First-principles data

[optB88-vdW//rev-vdW-DF2] SiH4* → SiH3* + H* on Mo(110) precovered with 1.7 (CH3)3CN/nm², slab area 1.75 × 10⁻¹⁴ cm² per cell (remark: the same calculation in rev-vdW-DF2 missed its lab check on clean surfaces' barriers; no saddle was found on the path): apparent barrier along the proposed path, referenced to the gas-phase reactant = -2.40 eV